Simulation summary

Os2SbS3 (C2/m) by DFT (r2SCAN) → formation energy per atom -0.3 eV atom⁻¹
KAg2PS4 (I-42m) by hybrid DFT (HSE06) → magnetic moment 0.0 μB per atom